compound & space group & case & functional & result \\
\hline
Ni$_{5}$GeAs$_{2}$ & - & (001)-oriented film, around 11 Å in thickness, indices relative to the ordered structure's axes & PBEsol & a-axis length 3.581 angstrom; b lattice parameter 4.962 angstrom; average nearest-neighbour interatomic distance 2.363 angstrom; out-of-plane distance between the outermost atoms 10.21 angstrom \\
Sr2Sb2O2S3 & C2/m & - & HSE06 & a-axis length 13.03 angstrom; b lattice parameter 3.891 angstrom; cell parameter along the c axis 9.533 angstrom; mass density 4.590 g/cm3; average nearest-neighbour interatomic distance 2.321 angstrom; conventional-cell β 125.0 deg \\
MgSc2Pd3 & P4/mmm & - & r²SCAN & a-axis length 3.306 angstrom; cell parameter along the c axis 9.447 angstrom; mass density 6.971 g/cm3; average nearest-neighbour interatomic distance 2.811 angstrom; minimum nearest-neighbour distance 2.799 angstrom \\
BaSr2Sc2O6 & I4/mmm & - & r²SCAN & a-axis length 4.098 angstrom; cell parameter along the c axis 20.68 angstrom \\